Calculated properties

HISS run on interstitial H in loosely packed, low-density amorphous InGaZnO4 (4.75 g/cm³) (remark: a learned potential made the glass; not checked against measurements; leaves out levels buried in the valence band; some of its traps are shallow in r2SCAN, and may ionise in a larger cell) finished: standard deviation over sites of the filled Kohn-Sham defect level (charge -1, as a hydroxyl beside two trapped electrons) = 0.52 eV
r2SCAN meta-GGA run on zinc oxide ZnO, oxygen divacancy, net spin 0 μB at charge +2 and 1 μB at charge +1 (remark: one charge is never the lowest (negative U)) finished: mass-weighted atomic displacement between the relaxed +2 and +1 charge states = 6.50 amu^½ Å, ΔR_max between charge states +2 and +1 = 0.46 Å
r2SCAN+rVV10 run on Mo(C6H6)2 adsorbed on bare Cu(111), coverage 1.14 per nm², intact finished: shortest nonbonded C···Cu distance between adsorbate C and surface Cu = 2.89 Å
r2SCAN+rVV10 run on Y_Pd point defect in a free-standing Cairo-pentagonal PdSe2 monolayer (remark: not checked against measurements) finished: formation energy when neutral (from hcp Y and fcc Pd) = -2.17 eV